Calculated properties

CuPt-ordered In₂SbAs, +2.4% biaxial strain in the (0001) plane, other dimensions held; DFT (PBEsol) (remark: doubtful); mean density of states in a window of roughly ±0.2 eV centred on EF 0.047 states/eV per atom; strain energy 12.08 meV per atom
Ti₁₂Cd₂TlSn in P6̄m2, on the lattice of Ti12In2TlSn; DFT (PBEsol); avg. NN distance rNN 2.881 Å; mean distance between the cadmium site and the 12 closest atoms 2.922 Å
NbWN2Br2 in P-6m2; PET-OMat-S (machine-learned potential); lowest zone-center optical phonon frequency (negative if imaginary) -142.1 cm⁻¹
Ga₅AlP₆ in P3m1, +0.5% biaxial strain in the (0001) plane; DFT (PBE) (remark: doubtful); ⟨ε∞⟩ 10.03